Task: estimate the PBEsol result for the (101) facet of Ta2Ge (I4/mcm, No. 140) (4.0 Å slab).
Answer: density of states within about 0.2 eV of the Fermi level 0.823 states/eV per atom

Q: What does HSE06 give for Sr2Pd4As3 (I-4m2) (remark: doubtful)?
A: The density of states within about 0.2 eV of the Fermi level is 0.327 states/eV per atom.

Task: estimate the r²SCAN result for the (101) surface of Hf5Te4 (I4/m) (14.1 Å film).
Answer: density of states within about 0.2 eV of the Fermi level 0.602 states/eV per atom

Q: What does PBEsol give for a (11-20) thin film of TiAuAl (thickness ≈ 11 Å, Sn substituted for the outermost Al)?
A: The density of states within about 0.2 eV of the Fermi level is 0.832 states/eV per atom, the spin polarisation near the Fermi level is -3.56 % and the largest spin moment on one atom is 0.397 μB.

Q: What does r²SCAN give for Ti5CuAl4 (P4/mmm, No. 123)?
A: The density of states within about 0.2 eV of the Fermi level is 0.808 states/eV per atom, the shear modulus (Hill average) is 72.11 GPa, the Young's modulus (Hill average) is 181.2 GPa, the elastic constant C11 is 201.6 GPa, the elastic constant C12 is 73.23 GPa and the elastic constant C13 is 95.63 GPa.

Q: What does AM05 give for Mg4Pd2Ag3 (P-3m1, No. 164)?
A: The density of states within about 0.2 eV of the Fermi level is 0.343 states/eV per atom.

Q: What does r²SCAN give for a (110) thin film of CoTi2Se4 (thickness ≈ 10 Å, S substituted for the outermost Se)?
A: The density of states within about 0.2 eV of the Fermi level is 0.398 states/eV per atom, the spin polarisation near the Fermi level is -22.95 % and the largest spin moment on one atom is 1.564 μB.

Task: estimate the BLYP result for RuNi2Cu (R3m, No. 160).
Answer: density of states within about 0.2 eV of the Fermi level 1.327 states/eV per atom, mean Fermi velocity 2.553 10⁵ m/s, spin polarisation near the Fermi level -16.65 % and largest spin moment on one atom 0.371 μB

Q: What does PBEsol give for the (001) facet of Co2PtNi8 (C2/m, No. 12) (5.4 Å slab)?
A: The density of states within about 0.2 eV of the Fermi level is 1.410 states/eV per atom, the spin polarisation near the Fermi level is -68.80 % and the largest spin moment on one atom is 2.007 μB.

Task: estimate the r²SCAN result for the (110) facet of Ta2Mo (I4/mmm, No. 139) (4.5 Å slab) (remark: doubtful).
Answer: density of states within about 0.2 eV of the Fermi level 1.107 states/eV per atom

Q: What does PBEsol give for the (10-10) facet of delta-Pd2Al3 (10.9 Å slab)?
A: The density of states within about 0.2 eV of the Fermi level is 0.385 states/eV per atom.

Task: estimate the r²SCAN+D3(BJ) result for the (11-20) facet of Hf2ZnC (R-3m, No. 166) (6.5 Å slab).
Answer: density of states within about 0.2 eV of the Fermi level 0.644 states/eV per atom

Task: estimate the r²SCAN result for the (100) surface of Y2NBi (P4/nmm) (6.8 Å film).
Answer: density of states within about 0.2 eV of the Fermi level 0.156 states/eV per atom

Q: What does PBEsol give for a (111) thin film of tantalum dihydride (film thickness ~10 Å) (remark: doubtful: the average over energy may be far from the value at the Fermi level itself, and can even change the other way)?
A: The density of states within about 0.2 eV of the Fermi level is 0.448 states/eV per atom.

Q: What does PBEsol give for the (110) surface of SrLa2 (I4/mmm) (10.6 Å film)?
A: The density of states within about 0.2 eV of the Fermi level is 1.765 states/eV per atom.

Task: estimate the HSE12 result for the (101) facet of Ti5WRu4 (P4/mmm, No. 123) (9.0 Å slab).
Answer: density of states within about 0.2 eV of the Fermi level 0.284 states/eV per atom